{"compound": "amorphous Si3N4 with 4.3 NH2 and 4.3 NH per nm²", "system": "reaction RuCpEt(CO)2 → Ru(C5H5)Et(CO)* + CO (RuCpEt(CO)2 = dicarbonyl(cyclopentadienyl)(ethyl)ruthenium) at a full inhibitor layer of acetic acid (bound by AcOH + NH2* → C2H3O2* + NH3; 4.3 per nm²), 1.16 nm² cell, gas at 10 Pa", "method": "transition-state theory on r2SCAN+rVV10", "remark": "not checked against measurements; a higher saddle may lie on the way; its edge-sharing tetrahedra may be unusually reactive; no saddle was found; one patch of a glass that a learned potential made; the products lie above the transition state; the slab has a lower form; with estimated vibrations", "log10 of the net turnover frequency in s⁻¹ at 150 °C, neglecting competing reactions": -29.4, "log10 of the net turnover frequency in s⁻¹ at 250 °C, neglecting competing reactions": -24.3, "log10 of the net turnover frequency in s⁻¹ at 350 °C, neglecting competing reactions": -20.7}
{"compound": "amorphous SiO2 with 4.1 OH per nm²", "system": "reaction O-H* + HfCl4 → O-HfCl3* + HCl at a full inhibitor layer of butyltrihydroxysilane (bound by Si(nBu)(OH)3 + H* → SiC4H11O2* + H2O; 2.8 per nm²), 1.45 nm² cell, gas at 10 Pa", "method": "transition-state theory on ωB97M-V//r2SCAN+rVV10", "remark": "not checked against measurements; one patch of a glass that a learned potential made; the slab has a lower form; with estimated vibrations", "log10 of the net turnover frequency in s⁻¹ at 150 °C, neglecting competing reactions": -3.9, "log10 of the net turnover frequency in s⁻¹ at 250 °C, neglecting competing reactions": -0.7, "log10 of the net turnover frequency in s⁻¹ at 350 °C, neglecting competing reactions": 1.4}
{"compound": "OH-terminated amorphous HfO2 (6.7 OH nm⁻²)", "system": "reaction PCl3 → PCl2* + Cl*, 1.19 nm² supercell, gas pressure 10 Pa", "method": "transition-state theory on HSE06-D3(BJ)//r2SCAN+rVV10", "remark": "r2SCAN+rVV10 missed its lab check on sticking probabilities; an unconfirmed saddle; one patch of a glass that a learned potential made; other bonds change too; the product can fall back, so it assumes a further step that takes 1 s; with estimated vibrations", "log10 of the net turnover frequency in s⁻¹ at 150 °C, neglecting competing reactions": 4.2, "log10 of the net turnover frequency in s⁻¹ at 250 °C, neglecting competing reactions": 3.4, "log10 of the net turnover frequency in s⁻¹ at 350 °C, neglecting competing reactions": 2.7, "log10 of the net turnover frequency in s⁻¹ at 450 °C, neglecting competing reactions": 1.9}
{"compound": "bare W(110)", "system": "reaction Hf(NEtMe)4 → C12H31HfN4* + H* (by C-H scission; Hf(NEtMe)4 = tetrakis(ethylmethylamido)hafnium) at a full inhibitor layer of butanethiol (bound by BuSH → C4H9* + S* + ½ H2; 2.7 per nm²), less one molecule per cell,, 1.48 nm² cell, gas at 10 Pa", "method": "transition-state theory on r2SCAN+rVV10", "remark": "not checked against measurements; a product has no bond to the surface, and might desorb; assumes that the H is carried off; with estimated vibrations", "log10 of the net turnover frequency in s⁻¹ at 150 °C, neglecting competing reactions": 3.3, "log10 of the net turnover frequency in s⁻¹ at 250 °C, neglecting competing reactions": 1.3, "log10 of the net turnover frequency in s⁻¹ at 350 °C, neglecting competing reactions": 0.0}
{"compound": "bare Mo(110)", "system": "reaction C6H17N2Si* + H2O → SiMe2(NMe2)2 + OH* at a full inhibitor layer of bis(dimethylamino)dimethylsilane (bound by SiMe2(NMe2)2 → SiC6H17N2* + ½ H2; 2.0 per nm²), 1.54 nm² cell, gas at 10 Pa", "method": "transition-state theory on optB88-vdW//r2SCAN+rVV10", "remark": "r2SCAN+rVV10 missed its lab check on layers' densities and losses; includes a rearrangement of the surface; other bonds change too; the loss may only thin the layer", "log10 of the net turnover frequency in s⁻¹ at 150 °C, neglecting competing reactions": -2.5, "log10 of the net turnover frequency in s⁻¹ at 250 °C, neglecting competing reactions": -1.9, "log10 of the net turnover frequency in s⁻¹ at 350 °C, neglecting competing reactions": -1.5, "log10 of the net turnover frequency in s⁻¹ at 450 °C, neglecting competing reactions": -1.2}
{"compound": "pristine (100) surface of TiN", "system": "reaction [CHO2]* + MoO2Cl2 → Cl* + [CHO2]MoO2Cl* at a full inhibitor layer of HCOOH (bound by HCOOH → CHO2* + ½ H2; 5.6 per nm²), less one molecule per cell,, 1.78 nm² supercell, gas pressure 10 Pa", "method": "transition-state theory on optB88-vdW//r2SCAN+rVV10", "remark": "not checked against measurements; the product can fall back, so it assumes a further step that takes 1 s; with estimated vibrations", "log10 of the net turnover frequency in s⁻¹ at 250 °C, neglecting competing reactions": -5.7, "log10 of the net turnover frequency in s⁻¹ at 400 °C, neglecting competing reactions": -5.3, "log10 of the net turnover frequency in s⁻¹ at 550 °C, neglecting competing reactions": -6.9}
{"compound": "clean Ru(0001)", "system": "reaction Ru(dmbd)(CO)3 → C9H9O3Ru* + H* (by C-H scission; Ru(dmbd)(CO)3 = tricarbonyl(2,3-dimethylbutadiene)ruthenium) at a full inhibitor layer of acetic acid (bound by AcOH → C2H3O2* + ½ H2; 7.6 per nm²), 1.57 nm² supercell, gas pressure 10 Pa", "method": "transition-state theory on rev-vdW-DF2//r2SCAN+rVV10", "remark": "not checked against measurements; from a constrained structure, not a true saddle; the final products' energy is unknown; the inhibitors move aside, over an unknown barrier; with estimated vibrations", "log10 of the net turnover frequency in s⁻¹ at 150 °C, neglecting competing reactions": -62.9, "log10 of the net turnover frequency in s⁻¹ at 250 °C, neglecting competing reactions": -51.4, "log10 of the net turnover frequency in s⁻¹ at 350 °C, neglecting competing reactions": -43.6}
{"compound": "OH-terminated amorphous Al2O3 (7.2 OH nm⁻²)", "system": "reaction SiMe2(nOct)(NMe2) → SiMe2(nOct)* + NMe2* (SiMe2(nOct)(NMe2) = (dimethylamino)dimethyl(octyl)silane), 2.22 nm² supercell, gas pressure 10 Pa", "method": "transition-state theory on r2SCAN+rVV10", "remark": "this method missed its lab check on sticking probabilities; a lower path may exist; crowded by its periodic images; one patch of a glass that a learned potential made; other bonds change too; the product can fall back, so it assumes a further step that takes 1 s; the slab has a lower form; with estimated vibrations", "log10 of the net turnover frequency in s⁻¹ at 150 °C, neglecting competing reactions": -13.8, "log10 of the net turnover frequency in s⁻¹ at 250 °C, neglecting competing reactions": -12.7, "log10 of the net turnover frequency in s⁻¹ at 350 °C, neglecting competing reactions": -13.6, "log10 of the net turnover frequency in s⁻¹ at 450 °C, neglecting competing reactions": -14.3}
{"compound": "clean Cu(111)", "system": "reaction HfCp(NMe2)3 → Hf(C5H5)(NMe2)2* + NMe2* (HfCp(NMe2)3 = (cyclopentadienyl)tris(dimethylamido)hafnium) at a full inhibitor layer of butylamine (bound by BuNH2 → C4H10N* + ½ H2; 6.1 per nm²), 1.48 nm² supercell, gas pressure 10 Pa", "method": "transition-state theory on optB88-vdW//r2SCAN+rVV10", "remark": "not checked against measurements; a surface atom is drawn up, over an unknown barrier; an inhibitor lifts off the surface, over an unknown barrier; from a constrained structure, not a true saddle; includes a rearrangement of the surface; the final products' energy is unknown; with estimated vibrations", "log10 of the net turnover frequency in s⁻¹ at 150 °C, neglecting competing reactions": -29.0, "log10 of the net turnover frequency in s⁻¹ at 250 °C, neglecting competing reactions": -24.5, "log10 of the net turnover frequency in s⁻¹ at 350 °C, neglecting competing reactions": -21.4}